Simulation summary

| Compound | Case | Theory | Remark | Hf 4f binding energy shift without final-state screening, with zero at the mean line inside the amorphous HfO2 film [eV] |
|---|---|---|---|---|
| HfO2/N-incorporated SiO2 on (001) silicon | model's only Hf atom bonded to seven O and one N in the amorphous HfO2 in a stack | PBEsol on HSE06 geometries | atoms' shifts narrowly missed their lab check; one small model of the interface; the frozen core made Hf's shifts 21% too large in test molecules | 0.50 |